{"formula": "Ni (nickel)", "case": "no spin", "xc": "r²SCAN", "E_form [eV per atom]": 0.12}
{"formula": "Cu2SnSeS2", "sg": "Cmc21", "xc": "r²SCAN", "E_form [eV per atom]": -0.39}